{"compound": "TcCoAl(103) surface", "space_group": "#107", "method": "r²SCAN", "surface energy [J/m²]": 2.18}
{"compound": "P2₁3 RhSi (111) on a R3m MoS₂ (0001) substrate", "method": "r2SCAN+rVV10", "remark": "this method failed a lab check: work of separation", "work of separation [J/m²]": 1.36}
{"compound": "SiO₂ with a MoRe metal gate", "method": "r²SCAN", "remark": "a learned potential made the glass", "effective work function [eV]": 4.18, "work function of the parted electrode [eV]": 4.01, "unrelaxed work of separation [J/m²]": 2.01}
{"compound": "P6₃/mmc Zr₃Al₃C₅ (0001) on a Fd3̄m C (111) substrate", "method": "r2SCAN+rVV10", "shortest distance across [Å]": 2.02}
{"compound": "I4/mmm WSi₂ (001)/Fm3̄m MnO (100)", "method": "r2SCAN+rVV10 with HSE06 band edges", "remark": "this method failed a lab check: a barrier's change between two metals on one substrate", "electron barrier [eV]": -0.167, "hole barrier [eV]": 3.18}
{"compound": "C2/m NbSb₂ (101̄) on a Pnma TiSi (001) substrate, coincidence cell 2", "method": "r2SCAN+rVV10", "work of separation [J/m²]": 1.60, "shortest distance across [Å]": 2.65, "contact potential [eV]": 0.811}
{"compound": "InAlAs (In fraction 0.5)/InGaAs (In fraction 0.5) interface (substrate: In₀.₅Al₀.₅As(001))", "method": "HSE06+SOC", "electron barrier from the first layer into the second [eV]": -0.499, "hole barrier from the first layer into the second [eV]": -0.277, "calculated first layer's gap [eV]": 1.44, "calculated second layer's gap [eV]": 0.668}
{"compound": "I4/mmm Ba₂ZnN₂ (001) covered by R3̄m Bi₂Se₃ (0001)", "method": "r2SCAN+rVV10 with HSE06 band edges", "valence offset (film less substrate) [eV]": -1.03, "conduction offset (film less substrate) [eV]": -2.00}
{"compound": "Fm3̄m CaO (100) on a R3̄c Ba₃W₂O₉ (112̄0) substrate", "method": "r2SCAN+rVV10", "work of separation [J/m²]": 0.543, "shortest distance across [Å]": 2.59, "interface dipole [eV]": 0.787}
{"compound": "Y₃InO₆", "space_group": "#148", "method": "r²SCAN", "work of adhesion to Ag(001) by r2SCAN [J/m²]": 0.57, "energy of the interface with Ag(001) by r2SCAN [J/m²]": 1.76, "wetting ratio with Ag(001) by r2SCAN": 0.29}
{"compound": "SiO₂ with an IrNb metal gate", "method": "r2SCAN with HSE06 band edges", "remark": "a learned potential made the glass; doubtful", "hole barrier [eV]": 5.24}
{"compound": "La (111) deposited on Ta₂C (011̄1) (anti-CdI2 structure)", "method": "r2SCAN+rVV10", "work of separation [J/m²]": 2.71, "work of adhesion (at most twice the metal's surface energy) [J/m²]": 1.70, "contact angle [degrees]": 0, "spacing [Å]": 2.57}
{"compound": "I4/mmm La₂O₂Te (101) on a Cmcm CaSO₄ (001) substrate, coincidence cell 2", "method": "r2SCAN+rVV10", "work of separation [J/m²]": 0.409, "shortest distance across [Å]": 2.25, "interface dipole [eV]": -1.09}
{"compound": "P4₂/mnm TiO₂ (100) on a Pbcn AlTaO₄ (010) substrate, coincidence cell 4", "method": "r2SCAN+rVV10", "work of separation [J/m²]": 0.981, "shortest distance across [Å]": 1.81, "interface dipole [eV]": 0.856}
{"compound": "F4̄3m BeTe (111)A covered by I4̄2m Ag₂BaGeS₄ (100), coincidence cell 2", "method": "r2SCAN+rVV10 with HSE06 band edges", "valence offset (film less substrate) [eV]": 0.181, "conduction offset (film less substrate) [eV]": -0.576}
{"compound": "Pm3̄m FeCo (110) on a P4̄2₁m BaS₃ (100) substrate", "method": "r2SCAN+rVV10", "shortest distance across [Å]": 2.16, "interface dipole [eV]": -0.527}